DFT results

* NaGeSb (R3m): MS1 hole mass (harmonic mean over directions) 0.329 m_e